When a pair made of a La-on-Al substitution and Cu at an interstitial site (La_Al–Cu_i) in α-alumina (No. 167) (charge +3, spin 1, about C1 symmetry, nucleus: Cu with 6 O at 1.87 to 1.93 Å and 1 Al at 2.27 Å, part of the defect and with the most spin) is calculated with HSE06 (remark: not checked against measurements), the nuclear quadrupole coupling constant e²qQ/h of ⁶³Cu is 13.3 MHz and the asymmetry parameter η is 0.14.